Simulation summary

Q: What does TM give for orthorhombic AlNbO4 (Pnc2, no. 30)?
A: The volume is 10 Å³ per atom.

Q: What does PBEsol+SOC give for tetragonal TaCoIr2 (I-4m2, no. 119)?
A: The density of states within about 0.2 eV of the Fermi level is 0.908 states/eV per atom.

Task: estimate the r²SCAN result for Sn2GeSi5 (P-42m) (+4.5% uniaxial strain along [110], other dimensions held).
Answer: mean distance to the nearest neighbour 2.474 Å, shortest distance from Sn to its first shell of neighbours 2.584 Å and longest distance from Sn to its first shell of neighbours 2.614 Å

Q: What does HSE06 give for rhombohedral ZnGa (R-3m, no. 166)?
A: The density of states within about 0.2 eV of the Fermi level is 0.246 states/eV per atom and the mean Fermi velocity is 15.74 10⁵ m/s.

Task: estimate the HSE06 result for tetragonal Mg2ZnO3 (I4/mmm, no. 139) (uniaxial [110] strain of +2.4%, laterally clamped).
Answer: theoretical band gap 4.2 eV

Task: estimate the PBEsol+D3(BJ) result for monoclinic AlIn2B2As5 (Cm, no. 8) (remark: doubtful: the gap is so narrow that the bands may be inverted).
Answer: electron effective mass 0.06 electron masses

Q: What does r²SCAN+rVV10 give for Ni2Ge (P63/mmc) (+1% biaxial strain in the (11-20) plane)?
A: The density of states within about 0.2 eV of the Fermi level is 0.587 states/eV per atom, the energy relative to the unstrained cell is 1.833 meV/atom and the mean in-plane stress, positive in tension is 2.322 GPa.

Task: estimate the MACE-MPA-0 (machine-learned potential) result for monoclinic LaY3O8 (Cm, no. 8).
Answer: bulk modulus 113 GPa

Task: estimate the optB88-vdW result for orthorhombic LiBaSrCuO4 (Pmmm, no. 47).
Answer: formation energy -2.2 eV per atom

Q: What does r²SCAN give for orthorhombic Hf3MoCN3 (Amm2, no. 38)?
A: The density is 12.41 g/cm³, the mean distance to the nearest neighbour is 2.207 Å, the lattice constant a is 3.191 Å, the lattice constant b is 6.351 Å, the lattice constant c is 9.055 Å and the mean distance from the Mo site to its 6 nearest neighbours is 2.284 Å.

Q: What does HSE03+SOC give for Hf2CrIn (P4/mmm) (+2.4% uniaxial strain along [100])?
A: The density of states within about 0.2 eV of the Fermi level is 0.408 states/eV per atom, the mean Fermi velocity is 4.048 10⁵ m/s, the energy relative to the unstrained cell is 5.493 meV/atom and the uniaxial stress, positive in tension is 3.725 GPa.

Task: estimate the SOGGA result for VNbMoP3 (R3).
Answer: volume 14 Å³ per atom

Q: What does PBEsol give for KCsLi2S2 (P4mm)?
A: The elastic Debye temperature is 247.5 K.

Task: estimate the PBEsol+DMFT result for tetragonal SrRuP (P4/nmm, no. 129) ((001) biaxial strain, ε = -2.4%).
Answer: largest lasting moment of a d shell in the paramagnet 0.047 μB, largest instantaneous moment of a d shell 1.420 μB and mass enhancement of the quasiparticles 1.063

Task: estimate the N12 result for monoclinic Hg4Zn2SeTe5 (Cm, no. 8) (remark: doubtful: it includes the strain energy of another functional's geometry).
Answer: formation energy -0.2 eV per atom

Task: estimate the TASK result for monoclinic AsSeCl (P21/m, no. 11).
Answer: electron effective mass 0.62 electron masses